First-principles data

amorphous oxide with a metal composition of In:Ga:Zn = 2:3:1, O atom (of a hydroxyl; neighbours Ga at 1.94 Å (which has 5 O), Zn at 2.04 Å (6 O); H at 0.981 Å; 0.98 Å from the defect) at interstitial H (charge -1; as a hydroxyl; nearest metals Ga at 2.4 Å, Zn at 2.6 Å, In at 2.8 Å, Ga at 3.0 Å and Ga at 3.1 Å) by HSE06 on r2SCAN geometries (remark: such values missed their lab check; a learned potential made the glass; metals trap two of the electrons, and in HSE06 such forms are almost never as stable as charge +1; includes a lasting rearrangement of the glass) => ¹⁷O quadrupolar coupling constant C_Q -5.51 MHz, quadrupole asymmetry parameter η 0.61
amorphous oxide with a metal composition of In:Ga:Zn = 2:1:3, O atom (bonded to 2 In and 2 Zn; to 1 In and 2 Zn without the defect; 2.96 Å from the defect) at an O vacancy holding one H (charge -1; as H on metal; the missing O was bonded to 1 In and 3 Zn; nearest metals In at 1.6 Å, Zn at 2.0 Å, Zn at 2.0 Å, Zn at 2.2 Å and Zn at 3.1 Å) by LAK on r2SCAN geometries (remark: such values missed their lab check; a learned potential made the glass; it may ionize in a larger cell; metals trap two of the electrons, and in HSE06 such forms are almost never as stable as charge +1) => ¹⁷O quadrupolar coupling constant C_Q 4.20 MHz
amorphous Ga-Zn-O with Ga:Zn = 1:5, O atom (bonded to 4 Zn; 3.80 Å from the defect) at an O vacancy holding one H (charge -1; as H on metal; the missing O was bonded to 5 Zn; nearest metals Zn at 2.0 Å, Zn at 2.0 Å, Zn at 2.2 Å, Zn at 2.4 Å and Zn at 2.5 Å) by LAK on r2SCAN geometries (remark: such values missed their lab check; a learned potential made the glass; it may ionize in a larger cell; metals trap two of the electrons, and in HSE06 such forms are almost never as stable as charge +1) => ¹⁷O quadrupolar coupling constant C_Q -2.64 MHz
amorphous Ga-Zn-O with Ga:Zn = 1:1, O atom (bonded to 2 Ga; to 2 Ga and 1 Zn without the defect; 2.90 Å from the defect) at interstitial H (charge -1; as H on metal; nearest metals Zn at 1.7 Å, Zn at 1.7 Å, Zn at 3.2 Å, Ga at 3.3 Å and Ga at 3.3 Å) by HSE06 on r2SCAN geometries (remark: such values missed their lab check; a learned potential made the glass; usually not the lowest form at this charge) => ¹⁷O quadrupolar coupling constant C_Q 4.61 MHz
amorphous In-Ga-O with In:Ga = 2:1, O atom (bonded to 2 In; to 3 In without the defect; 3.02 Å from the defect) at interstitial H (charge -1; as a hydroxyl; nearest metals Ga at 2.5 Å, In at 2.5 Å, In at 2.9 Å, In at 2.9 Å and Ga at 2.9 Å) by r2SCAN meta-GGA (remark: such values missed their lab check; a learned potential made the glass; metals trap two of the electrons, and in HSE06 such forms are almost never as stable as charge +1; includes a lasting rearrangement of the glass) => ¹⁷O quadrupolar coupling constant C_Q 4.10 MHz, quadrupole asymmetry parameter η 0.86
amorphous In-Ga oxide (In:Ga = 1:1), O atom (bonded to 2 In and 1 Ga; 3.70 Å from the defect) at an O vacancy (charge +2; the missing O was bonded to 3 In and 1 Ga; nearest metals In at 2.4 Å, In at 2.5 Å, Ga at 2.7 Å, In at 2.7 Å and Ga at 3.2 Å) by HSE06 on r2SCAN geometries (remark: such values missed their lab check; a learned potential made the glass; the structure isn't a minimum in HSE06) => ¹⁷O quadrupolar coupling constant C_Q 5.66 MHz
amorphous oxide with a metal composition of In:Ga:Zn = 3:2:1, O atom (bonded to 3 In and 1 Zn; 3.34 Å from the defect) at an O vacancy holding one H (charge -1; as H on metal; the missing O was bonded to 1 In, 1 Ga and 2 Zn; nearest metals Ga at 1.8 Å, Zn at 2.1 Å, In at 2.4 Å, Zn at 2.7 Å and Ga at 3.2 Å) by LAK on r2SCAN geometries (remark: such values missed their lab check; a learned potential made the glass; it may ionize in a larger cell; metals trap two of the electrons, and in HSE06 such forms are almost never as stable as charge +1) => ¹⁷O quadrupolar coupling constant C_Q -1.54 MHz
amorphous In-Ga-O with In:Ga = 1:2, O atom (bonded to 1 In and 2 Ga; 1.59 Å from the defect) at interstitial H (charge -1; as a hydroxyl; nearest metals Ga at 2.5 Å, Ga at 2.5 Å, Ga at 2.5 Å, Ga at 2.6 Å and In at 2.8 Å) by r2SCAN meta-GGA (remark: such values missed their lab check; a learned potential made the glass; metals trap two of the electrons, and in HSE06 such forms are almost never as stable as charge +1; includes a lasting rearrangement of the glass) => ¹⁷O quadrupolar coupling constant C_Q -4.23 MHz, quadrupole asymmetry parameter η 0.89
a-InGaZnO4 at a low density of 5.24 g/cm³, O atom (bonded to 1 In, 1 Ga and 2 Zn; 3.83 Å from the defect) at interstitial H (charge +1; as a hydroxyl; nearest metals Zn at 2.5 Å, In at 2.7 Å, Zn at 3.0 Å, Zn at 3.1 Å and Ga at 3.4 Å) by HSE06 on r2SCAN geometries (remark: such values missed their lab check; a learned potential made the glass; includes a lasting rearrangement of the glass) => ¹⁷O quadrupolar coupling constant C_Q -1.25 MHz
amorphous Ga-Zn-O with Ga:Zn = 2:1, O atom (bonded to 2 Ga and 2 Zn; to 1 Ga and 2 Zn without the defect; 3.14 Å from the defect) at interstitial H (charge -1; as a hydroxyl; nearest metals Ga at 2.4 Å, Zn at 2.7 Å, Ga at 2.7 Å, Ga at 3.0 Å and Zn at 3.1 Å) by LAK on r2SCAN geometries (remark: such values missed their lab check; a learned potential made the glass; metals trap two of the electrons) => ¹⁷O quadrupolar coupling constant C_Q 2.20 MHz
amorphous oxide with a metal composition of In:Ga:Zn = 1:2:1, O atom (bonded to 1 Ga and 2 Zn; 2.77 Å from the defect) at an O vacancy (charge 0; the missing O was bonded to 1 In, 1 Ga and 1 Zn; nearest metals Ga at 1.7 Å, Zn at 1.7 Å, In at 2.9 Å, Ga at 3.1 Å and Ga at 3.2 Å) by r2SCAN meta-GGA (remark: such values missed their lab check; a learned potential made the glass; includes a lasting rearrangement of the glass) => ¹⁷O quadrupolar coupling constant C_Q 4.56 MHz, quadrupole asymmetry parameter η 0.52
amorphous oxide with a metal composition of In:Ga:Zn = 1:3:6, O atom (bonded to 1 Ga and 2 Zn; 2.47 Å from the defect) at interstitial H (charge -1; as H on metal; nearest metals In at 1.8 Å, Zn at 1.9 Å, Zn at 2.5 Å, Zn at 3.0 Å and Zn at 3.0 Å) by HSE06 on r2SCAN geometries (remark: such values missed their lab check; a learned potential made the glass; usually not the lowest form at this charge) => ¹⁷O quadrupolar coupling constant C_Q 5.64 MHz
amorphous Ga-Zn-O with Ga:Zn = 5:1, O atom (bonded to 2 Ga and 1 Zn at 1.82 to 1.98 Å), pristine structure from quench run 7 by r2SCAN meta-GGA (remark: such values missed their lab check; a learned potential made the glass) => ¹⁷O quadrupolar coupling constant C_Q 5.55 MHz, quadrupole asymmetry parameter η 0.23
amorphous In-Zn-O with In:Zn = 1:3, O atom (bonded to 2 In and 1 Zn; 3.68 Å from the defect) at interstitial H (charge -1; as a hydroxyl; nearest metals Zn at 2.3 Å, Zn at 2.5 Å, Zn at 2.7 Å, In at 2.7 Å and In at 2.7 Å) by r2SCAN meta-GGA (remark: such values missed their lab check; a learned potential made the glass; it may ionize in a larger cell; metals trap two of the electrons, and in HSE06 such forms are almost never as stable as charge +1) => ¹⁷O quadrupolar coupling constant C_Q 3.96 MHz, quadrupole asymmetry parameter η 0.79
amorphous oxide with a metal composition of In:Ga:Zn = 1:1:2, O atom (bonded to 2 In and 2 Zn; 2.94 Å from the defect) at an O vacancy (charge +2; the missing O was bonded to 4 In; nearest metals In at 2.3 Å, In at 2.4 Å, In at 2.4 Å, Zn at 2.8 Å and In at 3.3 Å) by HSE06 on r2SCAN geometries (remark: such values missed their lab check; a learned potential made the glass; includes a lasting rearrangement of the glass) => ¹⁷O quadrupolar coupling constant C_Q -3.17 MHz
amorphous In-Ga-O with In:Ga = 1:5, O atom (bonded to 2 In and 1 Ga at 1.82 to 2.19 Å), pristine structure from quench run 5 by HSE06 on r2SCAN geometries (remark: such values missed their lab check; a learned potential made the glass) => ¹⁷O quadrupolar coupling constant C_Q 5.18 MHz
amorphous oxide with a metal composition of In:Ga:Zn = 4:1:1, O atom (bonded to 2 In and 1 Zn; 3.46 Å from the defect) at interstitial H (charge +1; as a hydroxyl; nearest metals Ga at 2.7 Å, In at 2.7 Å, In at 2.8 Å, In at 2.9 Å and In at 3.0 Å) by HSE06 on r2SCAN geometries (remark: such values missed their lab check; a learned potential made the glass; includes a lasting rearrangement of the glass) => ¹⁷O quadrupolar coupling constant C_Q 3.03 MHz
amorphous In-Zn oxide (In:Zn = 2:1), O atom (bonded to 4 In; 2.95 Å from the defect) at interstitial H (charge -1; as H on metal; nearest metals In at 1.8 Å, In at 1.9 Å, Zn at 2.6 Å, In at 3.2 Å and Zn at 3.5 Å) by HSE06 on r2SCAN geometries (remark: such values missed their lab check; a learned potential made the glass; usually not the lowest form at this charge) => ¹⁷O quadrupolar coupling constant C_Q 1.53 MHz
amorphous In-Zn-O with In:Zn = 5:1, O atom (bonded to 4 In at 2.12 to 2.63 Å), pristine structure from quench run 4 by r2SCAN meta-GGA (remark: such values missed their lab check; a learned potential made the glass) => ¹⁷O quadrupolar coupling constant C_Q 3.17 MHz, quadrupole asymmetry parameter η 0.21
am-Ga2O3, O atom (bonded to 3 Ga at 1.87 to 1.97 Å), pristine structure from quench run 5 by r2SCAN meta-GGA (remark: such values missed their lab check; a learned potential made the glass) => ¹⁷O quadrupolar coupling constant C_Q 5.16 MHz, quadrupole asymmetry parameter η 0.57
amorphous In-Zn-O with In:Zn = 1:2, O atom (bonded to 1 In and 3 Zn; 2.68 Å from the defect) at interstitial H (charge +1; as a hydroxyl; nearest metals Zn at 2.2 Å, Zn at 2.5 Å, In at 2.6 Å, In at 2.6 Å and In at 2.8 Å) by HSE06 on r2SCAN geometries (remark: such values missed their lab check; a learned potential made the glass) => ¹⁷O quadrupolar coupling constant C_Q 3.94 MHz
amorphous In-Ga-O with In:Ga = 3:1, O atom (bonded to 4 In; 2.87 Å from the defect) at interstitial H (charge -1; as H on metal; nearest metals In at 1.7 Å, In at 2.1 Å, In at 2.9 Å, Ga at 3.0 Å and In at 3.6 Å) by HSE06 on r2SCAN geometries (remark: such values missed their lab check; a learned potential made the glass; usually not the lowest form at this charge; includes a lasting rearrangement of the glass; the sign means little, as η is near 1) => ¹⁷O quadrupolar coupling constant C_Q -1.75 MHz
amorphous oxide with a metal composition of In:Ga:Zn = 3:1:1, O atom (bonded to 3 In and 1 Zn at 1.99 to 2.21 Å), pristine structure from quench run 7 by HSE06 on r2SCAN geometries (remark: such values missed their lab check; a learned potential made the glass) => ¹⁷O quadrupolar coupling constant C_Q -1.69 MHz
amorphous oxide with a metal composition of In:Ga:Zn = 10:1:1, O atom (bonded to 3 In and 1 Zn; 3.24 Å from the defect) at interstitial H (charge +1; as a hydroxyl; nearest metals In at 2.5 Å, In at 2.6 Å, In at 2.6 Å, In at 2.8 Å and In at 3.1 Å) by r2SCAN meta-GGA (remark: such values missed their lab check; a learned potential made the glass; includes a lasting rearrangement of the glass) => ¹⁷O quadrupolar coupling constant C_Q 2.07 MHz, quadrupole asymmetry parameter η 0.87